Q: What does SevenNet-l3i5 (machine-learned potential) give for RuTiSr2O6 in #87?
A: The E_form is -2.47 eV per atom.

Q: What does optB86b-vdW give for RuCoCaGe2 in #119?
A: The E_form is -0.49 eV per atom.

Q: What does LDA give for Hg4SeTe3 in #121?
A: The E_form is -0.15 eV per atom.

Task: estimate the optB88-vdW result for VZrHfN3 in #186 (remark: doubtful: it includes the strain energy of another functional's geometry).
Answer: E_form -1.64 eV per atom

Task: estimate the r2SCAN+D3(BJ) result for ZnNaRbS2 in #15 (remark: doubtful: it includes the strain energy of another functional's geometry).
Answer: E_form -1.27 eV per atom

Q: What does PBEsol give for Ru5Ti3 in #187?
A: The E_form is -0.12 eV per atom.

Task: estimate the HSE06 result for AlGeSb in #166.
Answer: E_form -0.04 eV per atom

Task: estimate the PET-MAD-S 1.6 (machine-learned potential) result for In3Na2Cl5 in #12.
Answer: E_form -1.37 eV per atom

Q: What does HSE06 give for Pd6ScSb in #123 (remark: doubtful: it includes the strain energy of another functional's geometry)?
A: The E_form is -0.81 eV per atom.

Q: What does LDA give for Ta2Nb3V in R-3m (remark: doubtful: it includes the strain energy of another functional's geometry)?
A: The E_form is 0.14 eV per atom.

Q: What does HSE06 give for PdZr2N in #160?
A: The E_form is -1.19 eV per atom.

Task: estimate the HSE06+D3(BJ) result for In2Si2TeS5 in #8.
Answer: E_form -0.70 eV per atom